Task: estimate the Meep, on r²SCAN+U with the gap of HSE06 result for Mg7NiO8 [P4/mmm].
Answer: WGP extinction ratio at λ = 193 nm 3.4 dB and wire-grid pass-axis transmission (193 nm) 77 %

Q: What does Meep, on r²SCAN give for HfTaCN [P4/mmm]?
A: The WGP extinction ratio at λ = 193 nm is 28.8 dB and the wire-grid pass-axis transmission (193 nm) is 27 %.

Task: estimate the Meep, on r²SCAN result for Pd7Ga2O10 [P2/m] (gap: HSE06, wavelength: 193, period: 100, width: 30, height: 150).
Answer: WGP extinction ratio at λ = 193 nm 33.2 dB and wire-grid pass-axis transmission (193 nm) 27 %

Q: What does Meep, on r²SCAN+U with the gap of HSE06 give for columbite-type NiNb2O6?
A: The WGP extinction ratio at λ = 193 nm is 34.3 dB and the wire-grid pass-axis transmission (193 nm) is 24 %.

Q: What does Meep, on r²SCAN with the gap of G₀W₀@r²SCAN give for Pb3MoO6 [C2/c] (gap: G0W0, wavelength: 193, period: 100, width: 30, height: 150)?
A: The WGP extinction ratio at λ = 193 nm is 38.8 dB and the wire-grid pass-axis transmission (193 nm) is 26 %.

Task: estimate the Meep, on r²SCAN+rVV10 with the gap of HSE06 result for HgIn2O2IBr2 [P-1].
Answer: WGP extinction ratio at λ = 193 nm 16.9 dB and wire-grid pass-axis transmission (193 nm) 35 %

Q: What does Meep, on r²SCAN with the gap of HSE06 give for Sn3WO6 [C2/c]?
A: The WGP extinction ratio at λ = 193 nm is 38.2 dB and the wire-grid pass-axis transmission (193 nm) is 28 %.

Task: estimate the Meep, on r²SCAN with the gap of HSE06 result for Sb3AsO6 [P2_1].
Answer: WGP extinction ratio at λ = 193 nm 31.5 dB and wire-grid pass-axis transmission (193 nm) 31 %

Q: What does Meep, on r²SCAN+U with the gap of HSE06 give for Ni4TaNb4Sb3O24 [Cmm2]?
A: The WGP extinction ratio at λ = 193 nm is 47.1 dB and the wire-grid pass-axis transmission (193 nm) is 28 %.

Task: estimate the Meep, on r²SCAN with the gap of HSE06 result for Pb2ScNbO6 [Pa-3].
Answer: WGP extinction ratio at λ = 193 nm 32.3 dB and wire-grid pass-axis transmission (193 nm) 26 %

Task: estimate the Meep, on r²SCAN+U with the gap of HSE06 result for Ni4TaNb3Sb4O24 [P2] (gap: HSE06, wavelength: 193, period: 100, width: 30, height: 150).
Answer: WGP extinction ratio at λ = 193 nm 43.6 dB and wire-grid pass-axis transmission (193 nm) 27 %

Task: estimate the Meep, on r²SCAN with the gap of HSE06 result for Mn3GaO6 [Ia-3].
Answer: WGP extinction ratio at λ = 193 nm 36.4 dB and wire-grid pass-axis transmission (193 nm) 24 %